DFT results

Crystal	Symmetry	Case	measured	Functional	Result
rhombohedral Sb2Se3	R-3m	-	Sb2Se3 (phase not stated): band gap = 1.2 eV (direct, approximate)	HSE	calculated bandgap energy 0.3 eV
bismuth tantalate	No. 141	(110) surface plane, slab thickness = 5.3 Å	-	GGA-PBE	average nearest-neighbour interatomic distance 1.927 Å; slab thickness between the outermost nuclei 4.572 Å; shortest interatomic distance 1.825 Å